First-principles data

According to HSE06, Pb2MgSnSe4 (P2/m) has a computed electronic band gap of 0.2 eV.
At the PBEsol level, Fe2Ga (I4/mcm) shows a computed electronic band gap of 0.0 eV.